Computed values

formula, space group, system, theory, remark, result
amorphous InGaZnO4 of low density (5.53 g/cm³), -, "O atom (neighbours Zn at 1.91 Å (which has 4 O), Zn at 2.04 Å (4 O), In at 2.18 Å (6 O), In at 2.25 Å (5 O)), defect-free, quenched sample 1", LAK ΔSCF on r2SCAN geometries, not checked against measurements; a learned potential made the glass, core-level O 1s binding-energy shift (relative to its element's mean in the defect-free film) -0.34 eV
α-cristobalite SiO₂ (101) with silanol number αOH = 4.9 nm⁻² (single silanols), -, "O atom (in Cl2HOSi; bonded to H and Si; accepting an H bond from O, donating an H bond to O) of the adsorbed product of the step O-SiCl3* + H2O → O-SiCl2(OH)* + HCl (earlier: SiCl4 binds at O-H and loses Cl as HCl), adsorbed at a surface density of 0.61 × 10¹⁴ per cm²", PBEsol ΔSCF on r2SCAN+rVV10 geometries, not checked against measurements; the product may have lower forms, core-level O 1s binding-energy shift (relative to O bonded to 2 H in gaseous H2O) -1.40 eV
amorphous InGaZnO_x (In/Ga/Zn molar ratio 2/1/1), -, "O atom (neighbours In at 2.02 Å (which has 5 O), In at 2.14 Å (6 O), In at 2.14 Å (6 O)), melt-quench model no. 2, without defects", LAK ΔSCF on r2SCAN geometries, not checked against measurements; a learned potential made the glass, core-level O 1s binding-energy shift (relative to its element's mean in the defect-free film) -0.51 eV
beta-Ga₂O₃, C2/m, "Se at the O position, charge 0, on the O site with 3 Ga at 1.84 to 1.94 Å, atom: O with 3 Ga at 1.82 to 1.91 Å, 3.2 Å from the defect", PBEsol ΔSCF on r2SCAN geometries, such values missed their lab check, core-level O 1s binding-energy shift (relative to the same site in the perfect crystal) 0.08 eV; core-level O 1s binding-energy shift (relative to the mean over O's sites in the perfect crystal) 0.19 eV
amorphous ZrO₂ on an amorphous Al₂O₃ substrate, -, O atom (bonded to 3 Zr at 2.06 to 2.12 Å; 4.9 Å from the defect's centre; 4.0 Å into the amorphous ZrO2 from the interface) at an O vacancy (charge 0; 0.3 Å into the amorphous Al2O3 from the interface) in a stack, PBEsol ΔSCF on HSE06 geometries, atoms' shifts narrowly missed their lab check; one small model of the interface, core-level O 1s binding-energy shift (relative to the same atom without the defect) 0.02 eV; initial-state part of the O 1s shift (relative to the same atom without the defect) 0.05 eV; final-state (screening) part of the O 1s shift (relative to the same atom without the defect) -0.03 eV
c-In₂O₃, -, "vacant In site neighboring Sn at the In position, charge -2, on the In site with 6 O at 2.18 Å and the In site with 6 O at 2.13 to 2.23 Å, atom: O with 1 Sn at 2.01 Å and 2 In at 2.08 to 2.19 Å, 2.0 Å from the defect", HSE06 ΔSCF on r2SCAN geometries, such values missed their lab check, core-level O 1s binding-energy shift (relative to the perfect crystal) -0.98 eV
SiO₂/Si(001) (model 3), -, "O atom (bonded to 2 Si at 1.62 to 1.64 Å with an angle of 132°; 3.4 Å from the defect's centre; 1.6 Å into the Si from the interface) at a Si dangling bond (backed by three Si, a model of the Pb1 centre) (charge 0; spin moment 1 μB; 1.1 Å into the Si from the interface) in a stack", PBEsol ΔSCF on HSE06 geometries, atoms' shifts narrowly missed their lab check; one small model of the interface; the mean of any spin-split line; includes this model's interface dipole, core-level O 1s binding-energy shift (relative to the mean line inside the amorphous SiO2 without the defect) -1.63 eV
clean AlN(101̄0) slab, -, "O atom (in C5H7O2; bonded to C, and to Al of the surface; O-C 1.41 Å, O-surface Al 1.76 Å) of reacted acetylacetone (enol) (split into C5H7O2 (on Al and N) and H (on N)), adsorbed at a surface density of 1.08 × 10¹⁴ per cm²", PBEsol ΔSCF on r2SCAN+rVV10 geometries, not checked against measurements; other products may be lower, core-level O 1s binding-energy shift (relative to O bonded to C in gaseous Hacac) -1.81 eV
monoclinic HfO₂(1̄11) hydroxylated to 2.3 bridged and 2.3 terminal OH groups/nm², -, "O atom (bonded to Mo) of intact adsorbed MoO2Cl2, adsorbed at a surface density of 0.76 × 10¹⁴ per cm²", PBEsol ΔSCF on r2SCAN+rVV10 geometries, not checked against measurements, core-level O 1s binding-energy shift (relative to O bonded to Mo in gaseous MoO2Cl2) -2.47 eV
amorphous InGaZnO_x (In/Ga/Zn molar ratio 5/1/6), -, "O atom (of a hydroxyl; neighbours Zn at 1.99 Å (which has 4 O), In at 2.28 Å (6 O), In at 2.38 Å (4 O); H at 0.975 Å; 0.97 Å from the defect) at interstitial H (charge -1; as a hydroxyl; nearest metals Zn at 2.4 Å, In at 2.6 Å, In at 2.8 Å, In at 2.9 Å and In at 3.1 Å)", HSE06 ΔSCF on r2SCAN geometries, "a learned potential made the glass; metals trap two of the electrons, and in HSE06 such forms are almost never as stable as charge +1; includes a lasting rearrangement of the glass; without the cell's charged background, about 0.2 eV higher per unit of positive charge", core-level O 1s binding-energy shift (relative to its element's mean in the defect-free film) 1.51 eV
amorphous Hf₀.₅Zr₀.₅O₂ on an amorphous SiO₂ substrate, -, O atom (bonded to 2 Si at 1.70 to 1.71 Å and 1 Zr at 2.36 Å; 1.4 Å into the amorphous SiO2 from the interface) in a stack, r2SCAN ΔSCF on HSE06 geometries, atoms' shifts narrowly missed their lab check; one small model of the interface; includes this model's interface dipole, core-level O 1s binding-energy shift (relative to the mean line inside the amorphous Hf0.5Zr0.5O2) 2.33 eV
HfO₂-covered Si(001), -, O atom (bonded to 3 Hf at 2.09 to 2.12 Å; 3.2 Å from the defect's centre; 2.4 Å into the amorphous HfO2 from the interface) at a Si dangling bond (backed by three Si) with added Cl (charge 0; 0.3 Å into the amorphous HfO2 from the interface) in a stack, r2SCAN ΔSCF on HSE06 geometries, atoms' shifts narrowly missed their lab check; one small model of the interface, core-level O 1s binding-energy shift (relative to the mean line inside the amorphous HfO2 without the defect) -0.15 eV